First-principles data

* the reaction SiClF2* → SiClF* + F* on Si-terminated tetragonal WSi2(112): rev-vdW-DF2 (remark: not checked against measurements) reaction energy E<sub>rxn</sub>, non-interacting separate adsorbates -0.17 eV